Computed values

r²SCAN+rVV10 gives a-Si-Al-Ca-O-N (cation ratio Si:Al:Ca = 64:27:9, N/(N+O) = 0.23) (remark: a learned potential made the glass) a mean Born effective charge of aluminum of 2.71 e, a mean Born effective charge of calcium of 2.38 e, a mean Born effective charge of nitrogen of -2.08 e, a mean Born effective charge of oxygen of -1.79 e and a mean Born effective charge of silicon of 3.14 e.

r²SCAN+rVV10 predicts that a-Hf₀.₅₁Sc₀.₄₉Ox (remark: a learned potential made the glass) has a harmonic specific heat at 500 K of 0.436 J/(g K) and a harmonic specific heat at 600 K of 0.450 J/(g K).